DFT results

optB88-vdW//r2SCAN+rVV10 run on methylated amorphous SiO2 (a model of SiOCH), with 2.8 Si-CH3 and 1.4 OH per nm², carrying the product of O-H* + Ru(tmm)(CO)3 → O-Ru(CO)3(tmm·H)*, reaction Ru(CO)3(tmm·H)* + H2 → RuH(CO)3* + tmm·H2, cell footprint 1.45 nm² (remark: not checked against measurements; one patch of a glass that a learned potential made; the precursor's own reaction is doubtful; the slab may have a lower form) finished: activation energy from the adsorbed state = 1.23 eV, ΔE‡ relative to the separated reactants = 1.14 eV, adsorbed-product state energy with respect to the isolated reactants = -0.63 eV, E(separated products) − E(separated reactants) = 0.90 eV, reaction energy from the separated reactants to the separated products, with the surface annealed = 0.72 eV, desorption energy E_des of the gas-phase product = 1.52 eV
rev-vdW-DF2//r2SCAN+rVV10 run on amorphous Si3N4 with 4.3 NH2 and 4.3 NH per nm², reaction BuNH2 → C4H10N* + H* (by N-H scission, opening one of the surface's Si-N bonds; BuNH2 = butylamine), 1.16 nm² cell (remark: r2SCAN+rVV10 missed its lab check on barriers; its edge-sharing tetrahedra may be unusually reactive; one patch of a glass that a learned potential made; the slab has a lower form) finished: activation energy from the adsorbed state = 1.51 eV, ΔE‡ relative to the separated reactants = 0.70 eV
HSE06-D3(BJ)//r2SCAN+rVV10 run on H-terminated Si(001)-(2×1) with nonrebonded SB steps, reaction BH3(g) + H* → BH2* + H2(g) (exchange with a surface group; the two bonds swap partners) at a surface Si atom at a step's edge, cell cross-section 4.73 nm² parallel to the surface (remark: not checked against measurements; a higher saddle may lie on the way; the saddle covers only a later part of the step) finished: activation barrier relative to the adsorbed state = 0.92 eV, ΔETS with reactants at infinite separation as reference = 0.01 eV, ΔE‡_rev (adsorbed products) = 0.12 eV
RPBE//r2SCAN+rVV10 run on clean Si(001)-2×1, reaction GeH4(g) → GeH3* + H* (dissociative adsorption) at neighbouring atoms of two dimers in one row (bare Ge and bare Ge), 2.36 nm² cell (remark: r2SCAN+rVV10 missed its lab check on barriers; a state with two lone dangling bonds may have a lower, spin-polarized form) finished: activation barrier relative to the adsorbed state = 0.56 eV, ΔETS with reactants at infinite separation as reference = 0.64 eV, Ea,rev = 1.42 eV, overall barrier height, largest energy difference between any state and a later, higher one = 0.64 eV
rev-vdW-DF2//r2SCAN+rVV10 run on hydrogen-passivated Ge(100)-2×1 surface with one hydrogen atom on each dimer atom, etch step (*Ge)GeF3 + HF(g) + HF(g) → *GeH + GeF4(g) + HF(g) (HF breaking the last Ge-Ge back bond, with a second HF as the proton's relay; once the site has reacted with 2 HF), computational cell spanning 1.28 nm² in the surface plane (remark: r2SCAN+rVV10 missed its lab check on barriers; a barrierless path may exist; other bonds change too; the products lie above the transition state; the saddle covers only part of the step) finished: activation barrier relative to the adsorbed reactants = 1.53 eV, saddle-point energy relative to the separated-reactant asymptote = 0.77 eV
rev-vdW-DF2//r2SCAN+rVV10 run on amorphous HfO2 with 6.7 OH/nm², reaction C6H13S* + H2O → HexSH + OH* at a full inhibitor layer of hexanethiol (bound by HexSH + OH* → C6H13S* + H2O; 4.2 per nm²), cell footprint 1.19 nm² (remark: r2SCAN+rVV10 missed its lab check on layers' densities and losses; one patch of a glass that a learned potential made) finished: activation energy from the adsorbed state = 0.97 eV, ΔE‡ relative to the separated reactants = 0.38 eV, adsorbed-product state energy with respect to the isolated reactants = 0.34 eV, E(separated products) − E(separated reactants) = 0.42 eV, desorption energy E_des of the gas-phase product = 0.08 eV